Computed values

With rev-vdW-DF2, we obtain for the dissociation of adsorbed C2H2 into adsorbed CHC and H on Rh(100) a C–H distance in the transition state, breaking bond of 1.54 angstrom, an absolute value of the transition-state imaginary frequency, frozen slab of 801 cm^-1, a q_Bader(ads) at the TS of -0.39 e and a zero-point energy correction to the forward activation energy of -0.15 eV.